Calculated properties

Compound	Space group	Theory	Result
BeTiO3	Fddd	r²SCAN	E_form -3.05 eV/atom
thortveitite-type dimanganese diphosphate	-	r2SCAN+U	bulk modulus B0 126 GPa
PbAs2O6	P-31m	HSE	calculated direct band gap 4.22 eV
MgBe2Sb2	P-3m1	r²SCAN	E_form -0.04 eV/atom